{"compound": "reconstructed amorphous SiO2 with free OH after addition of HCl at 4.1 per nm²", "system": "recoil ejection of SiCl2 from the surface, 32.21 eV center-of-mass recoil of SiCl2 along the outward normal, with its Si atom 1.29 Å below the highest atom and 2 Si-O bonds to the substrate, cell area 1.45 nm², T = 0 K, one trajectory", "method": "r2SCAN molecular dynamics", "remark": "a learned potential made the glass", "rise of the SiCl2 (at 6.83 fs) [Å]": 0.53, "rise of the SiCl2 (at 13.76 fs) [Å]": 1.04, "rise of the SiCl2 (at 20.9 fs) [Å]": 1.51, "rise of the SiCl2 (at 29.68 fs) [Å]": 2.05, "rise of the SiCl2 (at 37.76 fs) [Å]": 2.51, "rise of the SiCl2 (at 47.78 fs) [Å]": 3.06}